Calculated properties

At the HSE06 level, Ti incorporated on the Y sublattice (site 1 of 2) in GaTe5Y6 (C2/m) (1 in 18) shows an electronic DOS in a window of about ±0.4 eV centered on the Fermi energy of 0.346 states/eV per atom, a spin polarisation near the Fermi level of -0.02 %, a total magnetization of the cell of 1.78 Bohr magnetons and a maximum local spin moment of 1.641 Bohr magnetons. At the GGA-PBEsol level, Sn incorporated on the Ga sublattice (site 4 of 4) in Al3Ga7 (P-1) (1 in 28) (remark: doubtful: the cells may differ in a second way, such as a distortion that only some of them made, so their differences needn't come from the stated change) shows a cell parameter a of 2.915 Å, a unit-cell parameter b of 5.816 Å, a unit-cell parameter c of 10.54 Å, a mean dopant-site bond length (CN = 12) of 3.011 Å and a change in cell volume per atom of 2.267 %.